Task: estimate the r2SCAN result for B_C + H near the 4H-SiC/SiO2 interface (polar faces) (6.4 Å into the 4H-SiC from interface 1, the Si face, (0001), of 4H-SiC against SiO2) (remark: one site in one model; the passivant doesn't stay bonded at the defect; not checked against measurements).
Answer: binding energy (bound if positive) versus interstitial H at a depth of 7.0 Å in 4H-SiC, Fermi energy at the CBM of 4H-SiC -0.36 eV